Simulation summary

r²SCAN gives Ba₃CdTa₂O₉ (barium cadmium tantalate) [No. 164] a first-neighbor distance r(Ta–O) of 1.92 Å, a first-neighbor distance r(Cd–O) of 2.25 Å and a first-neighbor distance r(Ba–O) of 2.91 Å.